First-principles data

Q: What does HSE06 ΔSCF on r2SCAN geometries give for a Ga–Si defect pair (Ga<sub>As</sub>–Si<sub>As</sub>) in zinc blende GaAs (charge -1, atom: As with 4 Ga at 2.42 to 2.46 Å, 4.0 Å from the defect) (remark: such values missed their lab check; one k-point can split like atoms by about 0.3 eV)?
A: The As 3d binding energy shift with respect to the pristine bulk is -0.41 eV.